Computed values

We ran PBEsol on Si: silicon with 2 Pt and 2 H added, in charge state −2, structure 6351f1 and found that its total energy change from the initial state is 0.24 eV.